First-principles data

[PBEsol] Ti4MnAl3 (No. 123): density = 4.53 g/cm³, energy above competing phases = 80 meV/atom, states at Fermi level = 1.19 per eV per atom